{"formula": "ZrPtAg", "sg": "I4mm", "xc": "HISS", "lowest zone-center optical phonon frequency (negative if imaginary) [cm⁻¹]": 118.3}
{"formula": "ZrTiTe4", "sg": "C2/m", "case": "uniaxial ε_[100] = +2.4%, ε⊥ = 0", "xc": "rVV10", "lowest zone-center optical phonon frequency (negative if imaginary) [cm⁻¹]": 38.38}
{"formula": "SrIrGe2", "sg": "R-3m", "case": "+2.25% biaxial strain parallel to (0001)", "xc": "GGA-PBEsol", "lowest zone-center optical phonon frequency (negative if imaginary) [cm⁻¹]": 77.69}
{"formula": "Mo2SSe2Te", "sg": "R3m", "case": "+2.4% biaxial strain in the (0001) plane", "xc": "r2SCAN+D3(BJ)", "lowest zone-center optical phonon frequency (negative if imaginary) [cm⁻¹]": 27.98}